Simulation summary

r2SCAN run on La₉InSn₂ [#123] finished: volume = 32.4 Å³/atom
r²SCAN+rVV10 run on Rb₃Ac₃PuS₈ [#166] finished: magnetisation = 0.093 T
r2SCAN run on Mg₂NiAu [#123] finished: resistivity times mean free path along worst axis = 9.61 ×10⁻¹⁶ Ω m²
r²SCAN+U run on CaMn8O16 [Pc] finished: energy above hull = 11 meV/atom, density = 4.51 g/cm³
r2SCAN run on Ti₃W₂O₁₂ [#60] finished: gap slope with pressure = 40.1 meV/GPa, calculated gap slope with log volume = -2.30 eV, calculated least direct gap slope with log volume = -3.09 eV, hydrostatic bulk modulus = 57.5 GPa
HSE06 run on NiFe₂Br₆Cl₂ [#147] finished: calculated least direct gap = 2.90 eV
r2SCAN run on ordered Sr₀.₅Ca₀.₅Ga₂ [#44] finished: plasma frequency = 2.81 eV, rms Fermi velocity = 6.34 ×10⁵ m/s, resistivity times mean free path = 42.2 ×10⁻¹⁶ Ω m², lowest plasma frequency = 2.42 eV, highest plasma frequency = 3.44 eV, resistivity times mean free path along best axis = 29.2 ×10⁻¹⁶ Ω m²
r²SCAN+U shifted to the HSE06 gap run on GaCr(BO₃)₂ [#148] finished: refractive index at long wavelengths = 1.88, electronic permittivity = 3.53, refractive index at 589 nm = 1.90, birefringence at long wavelengths = 0.079, birefringence at 589 nm = 0.084, Abbe number = 48
r2SCAN run on Sc₃TiNi₈ [#160] finished: field gradient Vzz (Ti) = -0.16 ×10²¹ V/m², field gradient's asymmetry (Ti) = 0.00, quadrupole coupling size (Ti) = 0.966 MHz, highest NQR line (Ti) = 0.207 MHz
HSE06 run on RbGaAl₂Cl₈ [#148] finished: calculated least direct gap = 5.46 eV, calculated band gap with spin-orbit coupling = 5.43 eV
r2SCAN run on Ti3Nb2Si4 [P21/c] finished: field gradient Vzz (Nb) = 2.64 ×10²¹ V/m², field gradient's asymmetry (Nb) = 0.70, quadrupole coupling size (Nb) = 20.4 MHz, highest NQR line (Nb) = 3.27 MHz
r²SCAN+rVV10 run on MnNbS₄ [#10] finished: mean Bader charge (Mn) = 1.32 e, mean Bader charge (Nb) = 1.99 e, mean Bader charge (S) = -0.83 e